DFT results

Calculations on cubic ZrMnCoGe (F$\bar{4}$3m, no. 216) (+3% biaxial strain in the (001) plane) with r2SCAN meta-GGA yield a strain energy E$_s$ of 27.06 meV atom⁻¹ and a half-trace of the in-plane stress tensor (compression negative) of 10.26 GPa.

Calculations on Al8P4As3Sb (P3m1) (-2.25% uniaxial strain along [11-20], other dimensions held) with GGA-PBEsol yield a strain energy E$_s$ of 4.865 meV atom⁻¹ and an axial stress under uniaxial loading (tensile positive) of -3.147 GPa.

Calculations on rhombohedral Y$_6$MoO$_{12}$ (R$\bar{3}$, no. 148) (+1.5% shear strain between [11-20] and [1-100]) with PET-OMAD-S+D3(BJ) (machine-learned potential) yield a strain energy E$_s$ of 0.621 meV atom⁻¹ and a stress in shear of 1.005 GPa.

With r2SCAN meta-GGA, we obtain for tetragonal aluminium arsenate (AlAsO$_4$) (I$\bar{4}$, no. 82) (+3% biaxial strain in the (001) plane, other dimensions held) a strain energy E$_s$ of 2.935 meV atom⁻¹ and a half-trace of the in-plane stress tensor (compression negative) of 1.273 GPa.

Calculations on rhombohedral Zn$_2$Ga$_2$O$_5$ (R3m, no. 160) (-1.5% biaxial strain in the (10-10) plane) with r2SCAN meta-GGA yield a strain energy E$_s$ of 3.556 meV atom⁻¹ and a half-trace of the in-plane stress tensor (compression negative) of -3.484 GPa.

With GGA-PBEsol, we obtain for GaAl4N5 (Immm) (-1.5% uniaxial strain along [010]) a strain energy E$_s$ of 2.137 meV atom⁻¹ and an axial stress under uniaxial loading (tensile positive) of -5.376 GPa.

Calculations on hcp aluminum (P6$_3$/mmc, no. 194) (-1.6% uniaxial strain along [0001]) with GGA-PBEsol (remark: doubtful) yield a strain energy E$_s$ of 1.876 meV atom⁻¹.

Calculations on tetragonal CsAcF$_4$ (P4/mmm, no. 123) (+3% uniaxial strain along [001]) with rSCAN yield a strain energy E$_s$ of 3.294 meV atom⁻¹ and an axial stress under uniaxial loading (tensile positive) of 1.956 GPa.

Calculations on orthorhombic Al$_4$NAs$_3$ (Amm2, no. 38) (+3% biaxial strain in the (010) plane, other dimensions held) with PET-OMAD-S (machine-learned potential) yield a strain energy E$_s$ of 18.24 meV atom⁻¹ and a half-trace of the in-plane stress tensor (compression negative) of 4.764 GPa.

Calculations on rocksalt magnesium selenide (Fm$\bar{3}$m, no. 225) (+3.6% uniaxial strain along [001], other dimensions held) with PET-OMAD-S (machine-learned potential) yield a strain energy E$_s$ of 8.727 meV atom⁻¹ and an axial stress under uniaxial loading (tensile positive) of 3.564 GPa.

Calculations on tetragonal Hg$_2$STe (P$\bar{4}$m2, no. 115) (+3% biaxial strain in the (001) plane, other dimensions held) with HSE06 hybrid DFT yield a strain energy E$_s$ of 15.96 meV atom⁻¹ and a half-trace of the in-plane stress tensor (compression negative) of 2.668 GPa.

Calculations on CdHgZn2Se4 (Cm) (-1% uniaxial strain along [100]) with GGA-PBEsol yield a strain energy E$_s$ of 0.439 meV atom⁻¹ and an axial stress under uniaxial loading (tensile positive) of -0.552 GPa.

Calculations on orthorhombic Si$_7$C (Pmm2, no. 25) (-0.8% uniaxial strain along [100]) with GGA-PBEsol yield a strain energy E$_s$ of 0.598 meV atom⁻¹ and an axial stress under uniaxial loading (tensile positive) of -1.372 GPa.

With PET-OMat-S (machine-learned potential), we obtain for cubic palladium (Pd) (Fm$\bar{3}$m, no. 225) (+1.6% biaxial strain in the (110) plane) a strain energy E$_s$ of 5.402 meV atom⁻¹ and a half-trace of the in-plane stress tensor (compression negative) of 3.524 GPa.

Calculations on orthorhombic Co$_3$Al$_2$Ge$_2$ (Immm, no. 71) (+1% biaxial strain in the (100) plane) with CHGNet 0.3.0 (machine-learned potential) yield a strain energy E$_s$ of 1.094 meV atom⁻¹ and a half-trace of the in-plane stress tensor (compression negative) of 1.277 GPa.

Calculations on tetragonal MgZnTe$_2$ (P$\bar{4}$m2, no. 115) (+2.4% uniaxial strain along [001], other dimensions held) with PBEsol+D3(BJ) yield a strain energy E$_s$ of 3.268 meV atom⁻¹ and an axial stress under uniaxial loading (tensile positive) of 1.505 GPa.

Calculations on monoclinic Ag$_2$CdGeTe$_2$Se$_2$ (C2, no. 5) (+1.5% biaxial strain in the (100) plane) with GGA-PBEsol yield a strain energy E$_s$ of 1.564 meV atom⁻¹ and a half-trace of the in-plane stress tensor (compression negative) of 0.583 GPa.

With GGA-PBEsol, we obtain for trigonal Zn$_2$Hg$_2$SeTe$_3$ (P3m1, no. 156) (-2.4% biaxial strain in the (10-10) plane, other dimensions held) a strain energy E$_s$ of 12.31 meV atom⁻¹ and a half-trace of the in-plane stress tensor (compression negative) of -2.913 GPa.

Calculations on tetragonal VPd$_2$Au (P4/mmm, no. 123) (-1.5% uniaxial strain along [100]) with HISS+SOC (remark: doubtful) yield a strain energy E$_s$ of 1.591 meV atom⁻¹.

Calculations on monoclinic Hf$_4$S$_5$Te$_3$ (Pm, no. 6) (+0.8% uniaxial strain along [100]) with HSE06+D3(BJ) yield a strain energy E$_s$ of 0.507 meV atom⁻¹ and an axial stress under uniaxial loading (tensile positive) of 0.892 GPa.

Calculations on rhombohedral InAlPSb (R3m, no. 160) (-3.6% biaxial strain in the (0001) plane) with PET-MAD-S 1.6 (machine-learned potential) yield a strain energy E$_s$ of 23.92 meV atom⁻¹ and a half-trace of the in-plane stress tensor (compression negative) of -4.069 GPa.

Calculations on orthorhombic Sn$_2$Si$_2$CGe$_3$ (Amm2, no. 38) (-4.5% uniaxial strain along [001]) with HSE06 hybrid DFT yield a strain energy E$_s$ of 12.91 meV atom⁻¹ and an axial stress under uniaxial loading (tensile positive) of -3.946 GPa.

Calculations on trigonal YAgSeS (P3m1, no. 156) (-0.5% biaxial strain in the (0001) plane) with CHGNet 0.3.0 (machine-learned potential) yield a strain energy E$_s$ of 0.148 meV atom⁻¹ and a half-trace of the in-plane stress tensor (compression negative) of -0.195 GPa.

Calculations on Pt2Mo-type VNi$_2$ (+3% uniaxial strain along [001]) with MEAM (force field) yield a strain energy E$_s$ of 8.020 meV atom⁻¹ and an axial stress under uniaxial loading (tensile positive) of 6.962 GPa.